First-principles data

r²SCAN gives SrCu4Bi (space group No. 216) a cell volume per atom of 17.7 Å³/atom.